DFT results

ordered Ta0.5Nb0.5Te4 (P422)
functional: PET-OMAD-S (machine-learned potential)
bulk modulus: 35 GPa

ordered ZrSiTe0.5Se0.5 (P4mm)
functional: GGA-PBEsol
bulk modulus: 87 GPa

TiRhPtCu (P-1)
functional: GGA-PBEsol
bulk modulus: 232 GPa

Ti2Co7 (Fmmm)
functional: GGA-PBEsol
bulk modulus: 212 GPa

BaNiGe2 (R-3m)
functional: GGA-PBEsol
bulk modulus: 73 GPa

Ca4Ir4Ga2SiGe (I4mm)
functional: GGA-PBEsol
bulk modulus: 76 GPa

La3ZnIn2 (P4/mmm)
functional: GGA-PBEsol
bulk modulus: 52 GPa

Hf2Ir (I4/mmm)
functional: MACE-MPA-0 (machine-learned potential)
bulk modulus: 186 GPa

YCu2Ga2 (P4/nmm)
functional: PET-OMat-S (machine-learned potential)
bulk modulus: 91 GPa

SrMgAg (P4/nmm)
functional: GGA-PBEsol
bulk modulus: 34 GPa

InGa2BP4 (Pm)
functional: GFN1-xTB (tight binding)
bulk modulus: 81 GPa

SiGe2 (C2221)
functional: GGA-PBEsol
bulk modulus: 66 GPa

ordered CuFeCoSn0.5Ge1.5 (Pmm2)
functional: r²SCAN
remark: doubtful
bulk modulus: 143 GPa

La3Bi2Te (P-3m1)
functional: GGA-PBEsol
bulk modulus: 56 GPa

CaAuCuGe2 (I-4m2)
functional: PET-OMAD-S (machine-learned potential)
bulk modulus: 81 GPa

CaBi2O4 (C2/m)
functional: r²SCAN
bulk modulus: 52 GPa